| formula | symmetry | case | theory | result |
|---|---|---|---|---|
| ZnCdGe₂P₂As₂ | C2, monoclinic | +1.5% shear, axes [010] and [100] | DFT (PBEsol) | electron band mass 0.04 m0 |
| CeNiAlSi₃ | Cmcm, orthorhombic | - | DFT-LDA | electronic density of states near the Fermi level (within about 0.4 eV) 0.886 states/eV per atom |
| CuTi₄Al₅ | P4/mmm, tetragonal | - | HSE06 hybrid DFT | B0 122 GPa |
| Pt₄Cu₃Al | I4/mmm, tetragonal | - | DFT (PBEsol) | ΔEf -0.4 eV/atom |
| Ga5AlN2Sb4 | P3m1 | on the lattice of Ga5AlN2As4 | DFT-LDA | electronic density of states near the Fermi level (within about 0.4 eV) 0.175 states/eV per atom |
| In₂Al₄As₃P₃ | P3m1, trigonal | (0001) biaxial strain, ε∥ = +1.5%, ε⊥ = 0 | DFT (PBEsol) | hole effective mass (harmonic mean over directions) 0.230 m0; E_strained − E_unstrained 5.494 meV atom⁻¹; mean in-plane normal stress in the tension-positive convention 2.471 GPa |
| ScYSe3 | P21/m | - | DFT-LDA | theoretical smallest direct gap 0.807 eV |
| ordered Ba₀.₇₅Sr₀.₂₅Mg | P4/mmm, tetragonal | uniaxial [001] strain of +3% | HSE12s | electronic density of states near the Fermi level (within about 0.2 eV) 0.758 states/eV per atom |